First-principles data

Compound  Space group  Case  Theory  Remark  Energy of substitution [eV]
MgYGe  I4/mmm, tetragonal  Sn substituting for Ge, 1 in 10  LDA  doubtful: it includes the strain energy of another functional's geometry  0.35
SrCa5S6  C2/m, monoclinic  Bi substituting for S (site 1 of 2), 1 in 18  PBEsol  -  4.75